Calculated properties

## tetragonal PtNi3La2Si4 (space group #115)
r²SCAN results
shortest Ni–Si bond length: 2.36 Å
shortest Pt–Si bond length: 2.43 Å
shortest La–Si bond length: 3.14 Å

## orthorhombic Zr2AmEuO7 (space group #74)
r²SCAN results
shortest Zr–O bond length: 2.09 Å
shortest Am–O bond length: 2.27 Å
shortest Eu–O bond length: 2.33 Å

## trigonal GaMoGe (space group #153)
r²SCAN results
shortest Ga–Ge bond length: 2.62 Å
shortest Mo–Ge bond length: 2.63 Å

## monoclinic Hg2TlLiBr6 (space group #15)
r²SCAN+rVV10 results
shortest Li–Br bond length: 2.48 Å
shortest Hg–Br bond length: 2.61 Å
shortest Tl–Br bond length: 3.20 Å

## NaPd2S3 (space group P-3m1)
r²SCAN results
shortest Pd–S bond length: 2.34 Å
shortest Na–S bond length: 2.94 Å

## trigonal In2TaTi3 (space group #164)
r²SCAN results
shortest Ti–In bond length: 2.79 Å
shortest Ti–Ta bond length: 2.88 Å

## monoclinic Pb3K2Cl8 (space group #12)
r²SCAN+rVV10 results
shortest Pb–Cl bond length: 2.82 Å
shortest K–Cl bond length: 3.10 Å

## monoclinic C8H7BrO2 (space group #4)
r²SCAN+rVV10 results
shortest H–O bond length: 0.98 Å
shortest C–H bond length: 1.08 Å
shortest C–O bond length: 1.23 Å
first-neighbor distance r(C–C): 1.39 Å
shortest C–Br bond length: 1.90 Å

## orthorhombic Al5Pt3Ca (space group #63)
r²SCAN results
shortest Pt–Al bond length: 2.44 Å
shortest Ca–Pt bond length: 3.36 Å

## orthorhombic Ag4Mg4Sr3 (space group #71)
r²SCAN results
shortest Mg–Ag bond length: 2.85 Å
shortest Sr–Ag bond length: 3.33 Å

## tetragonal Ni3CoY2Si4 (space group #115)
r²SCAN results
shortest Ni–Si bond length: 2.30 Å
shortest Co–Si bond length: 2.31 Å
shortest Y–Si bond length: 3.01 Å

## monoclinic Cu3Ag2F10 (space group #12)
r²SCAN results
shortest Cu–F bond length: 1.82 Å
shortest Ag–F bond length: 2.32 Å

## trigonal RhAgKF6 (space group #149)
r²SCAN results
shortest Rh–F bond length: 1.93 Å
shortest Ag–F bond length: 2.40 Å
shortest K–F bond length: 2.66 Å

## monoclinic NpHg2Cs2Se5 (space group #13)
r²SCAN+rVV10 results
shortest Hg–Se bond length: 2.52 Å
shortest Np–Se bond length: 2.85 Å
shortest Cs–Se bond length: 3.52 Å

## tetragonal Ir4La2Ge3As (space group #115)
r²SCAN results
shortest Ir–As bond length: 2.48 Å
shortest Ir–Ge bond length: 2.48 Å
shortest La–Ge bond length: 3.25 Å

## triclinic C15H17AuBrN5 (space group #2)
r²SCAN+rVV10 results
shortest C–H bond length: 1.08 Å
shortest C–N bond length: 1.33 Å
shortest Au–C bond length: 2.01 Å
shortest H–Br bond length: 2.56 Å